PBEsol on HSE06 geometries predicts that the Ag_Ti defect in tetragonal strontium titanium oxide [I4/mcm, tetragonal] (charge -1, spin 1, about C1 symmetry, nucleus: Ti with 6 O at 1.88 to 2.05 Å, 3.93 Å from the atom with the most spin, mean of 2 alike) (remark: not checked against measurements; some of the distortion may be the host's own) has a nuclear quadrupole coupling constant C_Q of ⁴⁷Ti of -20.3 MHz.
LAK on r²SCAN geometries predicts that an O atom (bonded to 2 In, 1 Ga and 1 Zn; 3.13 Å from the defect) at an O vacancy holding one H (charge -1; as H on metal; the missing O was bonded to 1 In, 1 Ga and 1 Zn; nearest metals Ga at 1.8 Å, Zn at 2.5 Å, In at 2.6 Å, Zn at 3.0 Å and In at 3.5 Å) in amorphous mixed oxide of indium, gallium and zinc in the atomic proportions 4:2:3 (remark: such values missed their lab check; a learned potential made the glass; it may ionize in a larger cell; metals trap two of the electrons, and in HSE06 such forms are almost never as stable as charge +1) has a nuclear quadrupole coupling constant C_Q of ¹⁷O of -2.40 MHz.
rev-vdW-DF2 predicts that the band of the symmetric Hf-C stretch of CH bonded to two C and Hf (mixed with the skeletal bend at Hf bonded to five C and three O; one mode per cell) at the reacting site before the step O-Hf(C5H5)(OH)2* + H2O → O-Hf(OH)3* + CpH (earlier: HfCp(NMe2)3 binds at O-H and loses NMe2 as HNMe2, then H2O replaces the grafted group's NMe2 with OH, releasing HNMe2 (twice)) on (101)-oriented alpha-cristobalite SiO₂ with 4.9 Q3 Si-OH surface sites per nm² (lateral cell size 1.6 nm²) (remark: not checked against measurements; less sure, as it couples to atoms that were held) has an IR band intensity per simulation cell (electric field along the surface normal) of 9.3 km/mol.
r2SCAN gives InGaZnO₄ (R3m) doped with tungsten to 7.7×10²⁰ atoms/cm³ (6.25% of the gallium sites) (Ga and Zn on distinct layers, neutral supercell dopants, host r2SCAN lattice constants, 3m site symmetry, SOC neglected) (remark: not checked against measurements; another form is close in energy, and other methods may prefer it) a mean energy of the minority-spin W d level in the conduction band above the valence band edge of 4.42 eV, a lowest energy of the minority-spin W d-like level lying in the conduction band, measured from the valence-band maximum of 4.23 eV, a top of the minority-spin W d level in the conduction band above the valence band edge of 4.66 eV, an electron occupancy of the spin-down (minority) W d level in the conduction band of 0.0 % and a share on W of the minority-spin W d level in the conduction band of 54 %.
transition-state theory with Eckart tunneling on r²SCAN-D4//ωB97X-D3(BJ) predicts that the gas-phase protolysis BHBr2 + H2 → BH2Br + HBr (remark: the same calculation in ωB97M-V missed its lab check on rates) has a log10 of the bimolecular rate constant in cm³/(molecule·s) at 100 °C (high-pressure limit) of -26.5, a log10 of the bimolecular rate constant in cm³/(molecule·s) at 200 °C (high-pressure limit) of -23.3, a log10 of the bimolecular rate constant in cm³/(molecule·s) at 300 °C (high-pressure limit) of -21.3 and a log10 of the bimolecular rate constant in cm³/(molecule·s) at 400 °C (high-pressure limit) of -19.8.
HSE06 on r²SCAN geometries gives a Zn atom (bonded to 4 O; 3.87 Å from the defect) at an O vacancy holding two H (charge 0; as two H on metals; the missing O was bonded to 4 Zn; nearest metals Zn at 1.6 Å, Zn at 1.8 Å, Zn at 2.3 Å, Zn at 2.6 Å and Zn at 3.4 Å) in amorphous Ga-Zn-O with Ga:Zn = 1:2 (remark: such values missed their lab check; a learned potential made the glass) a ⁶⁷Zn quadrupolar coupling constant C_Q of 27.2 MHz.
DD-PBE0 on HSE06 geometries predicts that Cu on Zn's site next to Na on Zn's site in wurtzite ZnO [P63mc] (charge -1, spin 1/2, about Cs symmetry) has an integrated spin density summed over all Cu sites of 0.77 electrons, an integrated spin density summed over all Na sites of 0.00 electrons, an integrated spin density summed over all O sites of 0.22 electrons and an integrated spin density summed over all Zn sites of 0.01 electrons.
RPBE-D3//r²SCAN+rVV10 predicts that aniline adsorbed on hydroxylated α-Al2O3(0001), with 5.1 terminal OH and 5.1 bridging OH per nm² (coverage 0.73 per nm², reacted: C6H8N (with H from the surface, unbound)) (remark: not checked against measurements; other products may be lower) has an adsorption energy with surface reaction, referenced to the gas-phase molecule (exothermic negative) of -1.64 eV.
r²SCAN+rVV10//rev-vdW-DF2 gives H₂O* dissociation to OH* and H* on the Ir(211) surface at a Cp precoverage of 1.6 nm⁻² (simulation cell of 1.82 nm² in the surface plane) (remark: the same calculation in rev-vdW-DF2 missed its lab check on clean surfaces' barriers; the clean surface's cell may differ in width) a ΔE_TS relative to the clean surface (gas-phase reference for both) of 0.02 eV.
r²SCAN+rVV10 gives one He atom in amorphous As2Se3 (at one cell's bottleneck, centred 2.08 Å from the nearest atom of the undisturbed glass, closest contact He to Se 2.61 Å, at the transition state) (remark: a learned potential made the glass; a lower path may be missing) a net Bader charge of the helium atom of -0.04 e, a max. glass-atom displacement of 0.59 Å and a ΔE_strain of the amorphous host of 0.20 eV.
r²SCAN-D4//ωB97X-D3(BJ) predicts that the gas-phase conversion of Hf(OH)₂Cl₂ to Hf(OH)₃Cl via protonolysis by H₂O with release of HCl (remark: the same calculation in ωB97M-V missed its lab check on transition metals' reaction enthalpies) has a molar reaction enthalpy Δ_rH at T = 298 K of 31.8 kJ/mol.
PBEsol on HSE06 geometries predicts that the (Ti_Hf–P_Si) defect complex in zircon-type hafnium orthosilicate (charge -3, spin 1, about C1 symmetry, nucleus: Hf with 8 O at 2.11 to 2.35 Å, 3.55 Å from the atom with the most spin) has a local spin population from Voronoi analysis of 0.013 electrons.
r2SCAN gives Ni_Ir at the Σ5 (310)[001] STGB of CsCl-type IrAl (one impurity atom per 0.85 nm²) (remark: not checked against measurements) a solute binding energy at the most stable site relative to a substitutional site in bulk IrAl, negative if bound of -0.24 eV.
r2SCAN gives P on N's site at the threading screw (c-type) dislocation in AlN [P63mc] (Burgers vector [0001], line along [0001], lowest core structure found, one defect per 10.0 Å of line) (remark: this method missed its lab check in Si; the core shifts or is rebuilt, so it depends on the defects' spacing) a defect–dislocation binding energy for q = 0, positive for attraction of 4.43 eV and a defect–dislocation binding energy for q = +1, positive for attraction of 5.29 eV.
HSE06 on r²SCAN+rVV10 geometries predicts that wurtzite AlN with Ca on 16.7% of the cation sites and Hf on 16.7% of the cation sites ((0001) film at +1% biaxial strain, one quasi-random Al32Ca8Hf8N48 cell, uniform polarization reversal through the layered hexagonal structure) (remark: not checked against measurements) has a ferroelectric switching energy barrier of 257.4 meV per formula unit.
harmonic transition-state theory on r²SCAN+rVV10//rev-vdW-DF2 gives the reaction Ni(EtCp)2* → Ni(cyclo[C(CHCH3)CHCHCHCH])(EtCp)* + H* on Ni/Si-terminated NiSi(111) precovered with 2.6 N(CH3)2 per nm² (simulation cell of 1.54 nm² in the surface plane) (remark: the same calculation in rev-vdW-DF2 missed its lab check on clean surfaces' barriers; any barrier to entering the layer is left out; may be too fast, as any rise to the separated fragments isn't counted) a base-10 logarithm of the reaction probability per incident gas molecule at 300 °C, if not blocked by the layer of -4.0.